Ga₂InRh₂La₃ in Amm2 was studied in SevenNet-0 (machine-learned potential), where its average volume per atom equals 24.6 Å^3/atom.
A neutral Cu-site vacancy in Ga₉Cu₂Sc₃ in Immm (42-atom cell, from the pure elements) was studied in DFT (r2SCAN), where its defect formation enthalpy ΔHf equals 0.46 eV.
Sn substituting for Ag in Ag2CO3 in P21/m (1 in 12) was studied in WC (remark: doubtful: it includes the strain energy of another functional's geometry), where its energy of substitution equals -0.74 eV.
Al₃NiCo₄ in Cmmm was studied in DFT (r2SCAN), where its calculated bandgap equals 0.00 eV.